PBEsol ΔSCF on r2SCAN+rVV10 geometries gives a Zr atom (in Cl3Zr; bonded to 3 Cl, and to 3 O of the surface) of the adsorbed product of the step O-H* + ZrCl4 → O-ZrCl3* + HCl on (010)-oriented β-Ga2O3 with a hydroxylated surface (terminal OH: 5.8 × 10¹⁴ cm⁻², bridging OH: 5.8 × 10¹⁴ cm⁻²) (adsorbate coverage of 0.73 per nm²) (remark: its lab check passed, but had no case like this; its calibration, in a metal, may not carry over; the product may have lower forms; less sure for a transition metal in a compound) a Zr 3d5/2 binding energy (referenced to the vacuum level of the adsorbate-free surface, calibrated to one measured line) of 186.98 eV.
r2SCAN ΔSCF on r2SCAN+rVV10 geometries gives a surface Zr atom (bonded to 6 O, and to O of the adsorbate; 1.6 Å below the adsorbate-free surface's top heavy atom) beside intact adsorbed MeCHO on hydroxylated monoclinic ZrO2(-111) surface (4.5 bridging OH/nm²) (adsorbate coverage of 0.75 per nm²) (remark: its lab check passed, but had no case like this; its calibration, in a metal, may not carry over; a bond of the surface opens; less sure for a transition metal in a compound) a Zr 3d5/2 binding energy (referenced to the vacuum level of the adsorbate-free surface, calibrated to one measured line) of 186.06 eV.
HSE06 ΔSCF on r2SCAN+rVV10 geometries gives a Zr atom (bonded to 4 Cl, and to 2 O of the surface) of intact adsorbed ZrCl4 on AlN(10-10) surface with every topmost Al capped by one OH and every topmost N by one H (adsorbate coverage of 1.08 per nm²) (remark: its lab check passed, but had no case like this; the surface is metastable, as it has a lower form; its calibration, in a metal, may not carry over; less sure for a transition metal in a compound) a Zr 3d5/2 binding energy (referenced to the vacuum level of the adsorbate-free surface, calibrated to one measured line) of 187.20 eV.
PBEsol ΔSCF on r2SCAN+rVV10 geometries gives a Zr atom (in C6H18N3Zr; bonded to 3 N, and to 2 O of the surface) of the adsorbed product of the step O-H* + Zr(NMe2)4 → O-Zr(NMe2)3* + HNMe2 on a-Ta2O5 (4.7 OH/nm²) (adsorbate coverage of 0.79 per nm²) (remark: its lab check passed, but had no case like this; one small patch, and a learned potential made the glass; the surface is metastable, as it has a lower form; its calibration, in a metal, may not carry over; the product may have lower forms; less sure for a transition metal in a compound) a Zr 3d5/2 binding energy (referenced to the vacuum level of the adsorbate-free surface, calibrated to one measured line) of 185.01 eV.
HSE06 ΔSCF on r2SCAN+rVV10 geometries predicts that a Zr atom (in C6H18N3Zr; bonded to 3 N, and to 2 Ge of the surface) of the adsorbed product of the step Zr(NMe2)4 → Zr(NMe2)3* + NMe2* on bare Ge(100) p(2×2) surface with tilted dimers (adsorbate coverage of 0.78 per nm²) (remark: its lab check passed, but had no case like this; its calibration, in a metal, may not carry over; the product may have lower forms; less sure, as electrons probably drifted into a level that the hole pulls down; less sure for a transition metal in a compound) has a Zr 3d5/2 binding energy (referenced to the vacuum level of the adsorbate-free surface, calibrated to one measured line) of 185.29 eV.
RPBE ΔSCF on r2SCAN+rVV10 geometries gives a Zr atom (bonded to 4 N, and to 2 Ir of the surface) of intact adsorbed Zr(NEtMe)4 on bare (111)-oriented iridium surface (adsorbate coverage of 0.63 per nm²) (remark: its lab check passed, but had no case like this; its calibration, in a metal, may not carry over; less sure for a transition metal in a compound) a Zr 3d5/2 core-level binding energy (CLBE, Fermi-level reference, aligned to one measured peak) of 180.04 eV.
PBEsol ΔSCF on r2SCAN+rVV10 geometries predicts that a Zr atom (in C7H12NOZr; bonded to O, N and 5 C, and to 3 O of the surface) of the adsorbed product of the step O-Zr(C5H5)(NMe2)2* + H2O → O-Zr(C5H5)(NMe2)(OH)* + HNMe2 (earlier: ZrCp(NMe2)3 binds at O-H and loses NMe2 as HNMe2) on hydroxylated hexagonal La2O3(0001), with 10.0 OH per nm² (coverage 0.83 per nm²) (remark: its lab check passed, but had no case like this; one of several forms of this termination; the surface is metastable, as it has a lower form; its calibration, in a metal, may not carry over; the product may have lower forms; a little less sure, as it converged slowly; less sure for a transition metal in a compound) has a Zr 3d5/2 binding energy (referenced to the vacuum level of the adsorbate-free surface, calibrated to one measured line) of 184.38 eV.